DFT results

[r2SCAN meta-GGA] WB4 [P63/mmc], (10-10) surface, 10.2 Å film: mean distance to the nearest neighbour = 1.805 Å, distance between the film's outermost nuclei = 8.355 Å, shortest distance between two atoms = 1.647 Å
[HSE06 hybrid DFT] Ti3Se [Pm-3n, cubic]: density of states within about 0.4 eV of the Fermi level = 1.001 states/eV per atom